Simulation summary

r2SCAN+rVV10 predicts that a shorted capacitor of tetragonal (P4mm) KNbO3 (001) between TiC(001) electrodes (17 cation planes thick, ending in NbO2, rock-salt TiC strained to fit the film, abrupt single-domain model, at the interface that the polarization points away from) (remark: not checked against measurements; the electrode is strained by up to 8.1%) has an areal density of contacts from the film's Nb to the electrode's Ti of 25.4 per nm², a shortest length of contacts from the film's Nb to the electrode's Ti of 3.09 Å and a mean length of contacts from the film's Nb to the electrode's Ti of 3.09 Å.